DFT results

Within CCSD(T)//PBE0-D3(BJ), the gas-phase reaction CH3CH(CH3)NCHCH3 → CH3CHCH2 + CH3CHNH (remark: not checked against measurements) is found to have a ΔH_rxn at 298 K of 89.0 kJ mol⁻¹. Within r2SCAN + T-matrix and Boltzmann transport, the Cu_C defect in 4H-CSi (polytype 4H, quasicubic carbon site, charge-neutral with 3 unpaired electrons, 1×10^20 defects per cm³) (remark: this method missed its lab check; leaves out scattering by the defect's spin or reorientation) is found to have an average phonon-defect scattering rate at 2 THz of 0.65 ns⁻¹, an average phonon-defect scattering rate at 3 THz of 8.3 ns⁻¹, an average phonon-defect scattering rate at 4 THz of 380 ns⁻¹, an average phonon-defect scattering rate at 6 THz of 67 ns⁻¹, an average phonon-defect scattering rate at 8 THz of 97 ns⁻¹ and an average phonon-defect scattering rate at 12 THz of 120 ns⁻¹. Within rev-vdW-DF2, BI adsorbed on Mo(110) (remark: some starts fell apart, so it may be short-lived) is found to have a Bader net charge Q_ads of -0.72 e, an adsorption-induced work function change at a coverage of one adsorbate per 1.12 nm² of -0.14 eV and a highest adsorbate normal-mode frequency (harmonic approximation) of 668 cm⁻¹. Within scalar-relativistic PBE0, an isolated system of one neutral indium atom and one neutral tantalum atom (lowest-energy state found, with respect to the isolated atoms) (remark: not checked against measurements) is found to have an E_int at R = 0.9 Å of 426.6 eV and an E_int at R = 1 Å of 267.6 eV. The band of the scissor of NH2 bonded to Si (one mode per cell) at the reacting site before the step N-H* + SiMe3(NMe2) → N-SiMe3* + HNMe2 on α-cristobalite SiO2(101) at a coverage of 4.9 NH2 nm⁻² (1.6 nm² per periodic cell) was studied in r2SCAN+rVV10 (remark: such values missed their lab check in r2SCAN+rVV10; one of several forms of this termination), where its harmonic frequency equals 1562 cm⁻¹ and its harmonic freq. (deuterated, H → D) equals 1171 cm⁻¹. Within PBEsol at r2SCAN's lattice, P_Si–Ge_Si in β-N4Si3 (charge +1, C1 symmetry, atom: the defect's P, with 4 N as neighbours) is found to have a highest single-atom vibrational wavenumber with all other atoms frozen of 643 cm⁻¹. wurtzite AlN with In on 8.33% of the cation sites, with the dopants filling whole columns along c (stress-free, Al44In4N48 cell) was studied in r2SCAN+rVV10, where its volume per cation equals 21.46 Å^3, its c/a lattice parameter ratio equals 1.605 and its ⟨u⟩ equals 0.3812. Within RPBE//rev-vdW-DF2, SiI2N(C(CH3)(NCH(CH3)2))(CH(CH3)2)* → SiIN(C(CH3)(NCH(CH3)2))(CH(CH3)2)* + I* on the Ni-terminated δ-Ni2Si(100) surface (axes b < a < c) (remark: not checked against measurements) is found to have a ΔE of reaction with adsorbates at infinite separation of -1.37 eV. Within scalar-relativistic r2SCAN, an isolated system of one neutral beryllium atom and one neutral titanium atom (lowest electronic state found, interaction energy divided by the bare nuclear Coulomb repulsion) (remark: not checked against measurements; r2SCAN's free Ti atom has a configuration that isn't the lowest in CCSD(T)) is found to have a V(r)/[Z₁Z₂e²/(4πε₀r)] at a separation of 1.2 Å of 0.00776, a V(r)/[Z₁Z₂e²/(4πε₀r)] at a separation of 1.3 Å of 0.00591, a V(r)/[Z₁Z₂e²/(4πε₀r)] at a separation of 1.4 Å of 0.00461, a V(r)/[Z₁Z₂e²/(4πε₀r)] at a separation of 1.5 Å of 0.00359, a V(r)/[Z₁Z₂e²/(4πε₀r)] at a separation of 1.6 Å of 0.00233 and a V(r)/[Z₁Z₂e²/(4πε₀r)] at a separation of 1.8 Å of 0.000524. An O atom (bonded to 4 In; 2.66 Å from the defect) at interstitial H (charge -1; as a hydroxyl; nearest metals In at 2.3 Å, In at 2.4 Å, In at 2.4 Å, In at 2.8 Å and In at 2.9 Å) in amorphous multicomponent oxide with In, Ga and Zn cations in a mole ratio of 3:1:2 was studied in r²SCAN (remark: such values missed their lab check; a learned potential made the glass; it may ionize in a larger cell; metals trap two of the electrons, and in HSE06 such forms are almost never as stable as charge +1), where its ¹⁷O quadrupolar coupling constant C_Q equals -2.70 MHz and its quadrupolar asymmetry parameter ηQ equals 0.63. Ge on Nb's site in NbSi2 (P6222) was studied in PBEsol (remark: not checked against measurements), where its formation energy relative to the most stable Ge site in the extreme Nb-rich limit, where a native defect has zero formation energy equals 6.54 eV, its formation energy relative to the most stable Ge site in the extreme Si-rich limit, where a native defect has zero formation energy equals 0.00 eV and its formation energy relative to the most stable Ge site, at the midpoint of the chemical potential range equals 3.26 eV. Within r2SCAN on r2SCAN+rVV10 geometries, a surface Ge atom (bonded to 4 Ge; 3.4 Å below the surface's top heavy atom; one of 8 alike) of (SH + H)/Ge(100)-(2×1) (one pair per dimer, all SH on one side of the row) is found to have a ground-state Bader charge of Ge of -0.02 e and a q_Bader(Ge) with the core hole (hole charge included) of -0.37 e. Within harmonic transition-state theory on optB88-vdW//rev-vdW-DF2, the reaction Cu(hfac)* + H* → Cu* + Hhfac* on Al-terminated θ-CuAl2(001) (Hhfac: hexafluoroacetylacetone (enol), hfac: hexafluoroacetylacetonate) (remark: the same calculation in rev-vdW-DF2 missed its lab check on barriers; a lower path, on which other bonds change too, may exist) is found to have a log10 of the forward rate constant in s⁻¹ at 200 °C, per site at unit coverages of -4.5, a log10 of the forward rate constant in s⁻¹ at 300 °C, per site at unit coverages of -1.4 and a log10 of the forward rate constant in s⁻¹ at 400 °C, per site at unit coverages of 0.7. Within r²SCAN, an O atom (bonded to 2 Ga and 1 Zn; 2.79 Å from the defect) at an O vacancy holding one H (charge +1; as H on metal; the missing O was bonded to 1 Ga and 2 Zn; nearest metals Ga at 1.7 Å, Zn at 1.9 Å, Zn at 2.9 Å, Ga at 3.4 Å and Zn at 3.4 Å) in amorphous multicomponent oxide with In, Ga and Zn cations in a mole ratio of 1:1:4 (remark: such values missed their lab check; a learned potential made the glass) is found to have a ¹⁷O quadrupolar coupling constant C_Q of 4.98 MHz and a quadrupolar asymmetry parameter ηQ of 0.06. a substitutional chlorine impurity (Cl_O) in amorphous In-Ga-Zn-O of composition In:Ga:Zn = 2:1:2 (EF = EC, with ½Cl2 and ½O2 as reference states) was studied in DD-PBE0 (remark: a learned potential made the glass; not checked against measurements), where its site-to-site variation (standard deviation) of ΔHf for the defect with charge +1 equals 0.42 eV. Within scalar-relativistic ωB97M-V, an isolated pair of neutral C and Ca atoms (lowest electronic state found, relative to the separate atoms) (remark: not checked against measurements) is found to have an E_int at R = 0.35 Å of 812.7 eV, an E_int at R = 0.4 Å of 586.3 eV, an E_int at R = 0.45 Å of 438.2 eV, an E_int at R = 0.5 Å of 335.8 eV, an E_int at R = 0.6 Å of 200.8 eV and an E_int at R = 0.7 Å of 116.7 eV.